When CsB4CN3 in P63/mmc is calculated with r2SCAN, the ρ_calc is 2.81 g/cm3 and the E_coh is 6.29 eV atom⁻¹.
We ran LDA on triclinic BrGaSe3Zn2 in P1 and found that its ρ_calc is 5.27 g/cm3.
We ran r2SCAN on NiCuZn in P3112 and found that its ρ_calc is 8.97 g/cm3, its E_coh is 3.45 eV atom⁻¹ and its Fermi-level density of states is 0.374 per eV per atom.
We ran r2SCAN on orthorhombic AcB2N5O2P2 in Pmn2_1 and found that its ρ_calc is 5.70 g/cm3 and its E_coh is 5.95 eV atom⁻¹.
We ran r²SCAN+rVV10 on tetragonal Mo2Ta7Tl in P4/nmm and found that its ρ_calc is 15.18 g/cm3, its E_coh is 7.27 eV atom⁻¹ and its Fermi-level density of states is 0.82 per eV per atom.
When tetragonal CoSb2U in P4/nmm is calculated with r2SCAN, the ρ_calc is 10.11 g/cm3, the energy above the convex hull of competing phases is -13 meV per atom, the E_coh is 4.27 eV atom⁻¹ and the Fermi-level density of states is 0.58 per eV per atom.
We ran PBE on B2 RuSc and found that its ρ_calc is 7.33 g/cm3, its energy above the convex hull of competing phases is -101 meV per atom, its E_coh is 5.95 eV atom⁻¹ and its Fermi-level density of states is 0.98 per eV per atom. In the lab, it shows a density of 7.4 g/cm³ (B2).
We ran r2SCAN on rhombohedral CLuNSi in R-3m and found that its ρ_calc is 7.79 g/cm3, its E_coh is 6.19 eV atom⁻¹ and its Fermi-level density of states is 0.14 per eV per atom.